PET-OMat-S (machine-learned potential) gives the (110) surface of IrPtCoAl3 [P4mm] (8.1 Å film) a surface energy of 1.67 J m-2.